First-principles data

| crystal | symmetry | system | functional | remark | result |
|---|---|---|---|---|---|
| rock-salt ScN | Fm-3m | point defect Hf_{Sc}, 3.7% Hf substitution | r2SCAN | - | electronic DOS in a window of about ±0.4 eV centered on the Fermi energy 0.061 states/eV per atom |
| chalcopyrite CdGeP2 | I-42d | Pb substituting for Ge, 1 in 8 | r2SCAN | - | substitutional energy 0.9 eV |
| Na₂SrPbCl₆ | R3 | point defect V_{Na}⁰ (site 1 of 2), 40-atom simulation cell, with respect to the elemental phases | MACE-MPA-0+D3(BJ) (machine-learned potential) | - | formation energy 3.4 eV |
| cation-ordered rock-salt Li₃NbO₄ | - | point defect Zn_{Li}, 1 out of 12 | AM05 | - | calculated largest energy gap near the Fermi level 3.117 eV; calculated HOMO-LUMO gap 0.049 eV |
| CaHfN₂ | R-3m | point defect Cd_{Ca}, 1 out of 16 | HSEsol | - | calculated largest energy gap near the Fermi level 1.393 eV; calculated HOMO-LUMO gap 1.393 eV |
| LiBaBi | P4/nmm | (100) surface, 7.5 Å film | HISS | - | calculated band gap Eg 1.3 eV |
| Pt3Se4Te2 | - | sheet | HISS | doubtful | E_vac − E_VBM 5.6 eV |
| HfZrO | P2₁/c | point defect Ti_{Zr}, 1 out of 8 | HSE06 | - | electronic DOS in a window of about ±0.4 eV centered on the Fermi energy 0.243 states/eV per atom |
| YNbSi | P4/nmm | - | SOGGA | - | calculated band gap Eg 0.0 eV |
| MnAg₇AuCu₂ | Cm | - | HISS | - | electronic DOS in a window of about ±0.4 eV centered on the Fermi energy 0.224 states/eV per atom; spin polarization near the Fermi level -5.48 %; max. atomic spin moment ms 4.612 Bohr magnetons |
| CuInSeS | Cc | - | PBEsol | - | vt (polycrystal) 2.142 km s⁻¹; Debye temperature ΘD from the average sound velocity 254.3 K |
| Ca₂MgTl₄Al₂ | C2/m | - | WC | - | electronic DOS in a window of about ±0.4 eV centered on the Fermi energy 0.425 states/eV per atom |